DFT results

Within PBEsol, YCa$_{2}$SbO$_{6}$ in R3, No. 146 is found to have an electron band mass of 0.48 mₑ. Ti2N2O in I4/mmm (on the lattice of Zr2N2O) was studied in r2SCAN, where its calculated bandgap equals 1.1 eV. Within PBEsol, ordered KTa$_{0.5}$Nb$_{0.5}$O$_{3}$ in Cm, No. 8 is found to have an E$_{form}$ of -2.7 eV/atom. Within HSE06, SnCdZn6Se8 in P-42m is found to have a density ρ of 5.094 g/cm3, a nearest-neighbor distance averaged over all atoms of 2.527 angstrom, an a-axis lattice constant of 5.888 angstrom, a c lattice constant of 11.80 angstrom and a mean distance d$_{avg}$ of the 4 nearest atoms from the Sn site of 2.839 angstrom. Within PBEsol, Ti$_{3}$CrN$_{4}$ in Pm$\bar{3}$m, No. 221 (remark: doubtful: the cell and its end members may not have kept one structure) is found to have a mixing energy relative to TiN and CrN in the Fm$\bar{3}$m structure of -21.47 meV/atom. Within HSEsol, WRu$_{2}$Ag in Cmcm, No. 63 is found to have a volume of 14 Å3/atom. W$_{2}$P$_{3}$ in P$\bar{6}$m2, No. 187 was studied in mBEEF, where its calculated bandgap equals 0.0 eV. ordered Cd$_{0.5}$Zn$_{0.5}$S in R3m, No. 160 was studied in r2SCAN, where its low-frequency dielectric constant equals 9. Within HSE06, BeZn$_{3}$Se$_{3}$Te in Pmm2, No. 25 is found to have a volume of 23 Å3/atom. Within MS0, Mg$_{2}$Zn$_{2}$SnPbO$_{8}$ in C2/m, No. 12 (remark: doubtful) is found to have a m$_{h}$* (harmonic average over directions) of 2.116 mₑ. Within r2SCAN+D3(BJ), Ag$_{3}$Ga$_{3}$S$_{3}$Te$_{2}$Se in P31m, No. 157 (with the lattice vectors of In$_{3}$Ga$_{3}$S$_{3}$Te$_{2}$Se) is found to have a nearest-neighbor distance averaged over all atoms of 2.505 angstrom and a mean distance d$_{avg}$ of the 4 nearest atoms from the Ag site of 2.649 angstrom. Within PBEsol, magnesium fluorotitanate (MgTiF$_{6}$) in Fm$\bar{3}$m, No. 225 (remark: doubtful) is found to have a m$_{h}$* (harmonic average over directions) of 3.067 mₑ. zinc-blende beryllium sulphide was studied in r2SCAN, where its low-frequency dielectric constant equals 7. Within vdW-DF-cx, Pd2B in Pnnm is found to have a calculated bandgap of 0.0 eV. Within PBEsol, Ba4N2HBr in R-3m (+0.75% biaxial strain in the (0001) plane) (remark: doubtful) is found to have a ⟨ε$_{∞}$⟩ of 6.248 and a long-wavelength index of refraction (isotropic average) of 2.500. half-Heusler ZrCoBi (-1% [110] uniaxial strain) was studied in LDA, where its calculated E$_{g}$ (direct) equals 1.699 eV. Within r2SCAN, GaB$_{2}$P$_{2}$Sb in P3m1, No. 156 is found to have a lowest q = 0 optical phonon frequency ν$_{opt}$ (minus sign if imaginary) of 90.83 1/cm, a lattice thermal conductivity at 300 K, averaged over x, y and z of 59.91 W/(m K), a phonon thermal conductivity κ$_{ph}$ in the plane normal to c at 300 K of 64.66 W/(m K), a c-axis κ$_{lat}$ at 300 K of 50.41 W/(m K) and an average lattice thermal conductivity of the isotopically pure crystal at 300 K of 66.16 W/(m K). Within r2SCAN, CaSrSb2As2 in Pm is found to have an electronic density of states near the Fermi level (within about 0.2 eV) of 0.248 states/eV per atom. Within LDA+SOC, TiZn$_{3}$ in P6$_{3}$/mmc, No. 194 is found to have a calculated bandgap of 0.0 eV. Within r2SCAN, ordered In$_{0.75}$Ga$_{0.25}$As$_{0.75}$Sb$_{0.25}$ in Pm, No. 6 is found to have a volume of 29 Å3/atom. Sc$_{2}$CuSi$_{2}$ in P4/mbm, No. 127 was studied in SCAN, where its electronic density of states near the Fermi level (within about 0.2 eV) equals 0.514 states/eV per atom. Ti4CuAg in P4/mmm was studied in HISS, where its electronic density of states near the Fermi level (within about 0.2 eV) equals 0.327 states/eV per atom. Within r2SCAN+D3(BJ), 2H-SnS2 in P-3m1 is found to have a calculated E$_{g}$ (direct) of 2.250 eV. Experimentally, SnS2 (P-3m1) has a smallest direct gap of 2.88 eV (CdI2 type (C6), direct transition, optical absorption). Co4PtNi in P6/mmm was studied in r2SCAN+rVV10, where its net spin moment equals 1.5 μ_B/atom. Within PET-OMAD-S (machine-learned potential), CGe$_{3}$Si$_{6}$ in Imm2, No. 44 is found to have a volume of 19 Å3/atom. Within vdW-DF3-opt2, ordered Hg$_{0.5}$Cd$_{0.5}$S$_{0.5}$Te$_{0.5}$ in P3m1, No. 156 is found to have an E$_{form}$ of -0.3 eV/atom. Within GAM, Y$_{2}$Ag$_{3}$ in I4/mmm, No. 139 (with the lattice vectors of Sc$_{2}$Ag$_{3}$) is found to have an electronic density of states near the Fermi level (within about 0.2 eV) of 0.784 states/eV per atom. Within TM, ordered Sc$_{0.5}$Ga$_{0.5}$N in P1, No. 1 is found to have a mixing energy relative to GaN and ScN in the F$\bar{4}$3m structure of 71.69 meV/atom. Within SG4, La$_{3}$Bi$_{2}$Se in Immm, No. 71 is found to have an electronic density of states near the Fermi level (within about 0.2 eV) of 0.372 states/eV per atom. Within r2SCAN, RbCd$_{4}$P$_{2}$Sb in R$\bar{3}$m, No. 166 is found to have a volume of 28 Å3/atom. Ca$_{2}$MgS$_{3}$ in Immm, No. 71 was studied in PBEsol, where its E$_{form}$ equals -2.0 eV/atom. Pd$_{3}$Si$_{2}$ in R$\bar{3}$m, No. 166 (biaxial ε$_{∥}$ = -2.4%, (0001) plane) was studied in r2SCAN, where its a-axis lattice constant equals 2.819 angstrom, its c lattice constant equals 30.20 angstrom, its density ρ equals 8.996 g/cm3, its nearest-neighbor distance averaged over all atoms equals 2.476 angstrom, its shortest Pd–X distance (X in the first shell) equals 2.450 angstrom and its maximum first-shell bond length around palladium equals 2.819 angstrom.